| Crystal | System | Functional | dTS(Mo-I), breaking bond [angstrom] | Magnitude of the TS imaginary frequency with the slab atoms held fixed [cm⁻¹] | net atomic Bader charges summed over the adsorbate in the transition state [e] | ΔZPE‡ (forward) [eV] |
|---|---|---|---|---|---|---|
| the reaction MoO2I2* → MoO2I* + I* on Mo(321) precovered with 12.6 NH per nm² | 1.11 nm² cell | rev-vdW-DF2 | 3.95 | 76 | -1.22 | -0.02 |
| the reaction MoI* → Mo* + I* on Mo/Si-terminated tetragonal MoSi2(110) | - | rev-vdW-DF2 | 3.88 | 34 | -0.39 | -0.01 |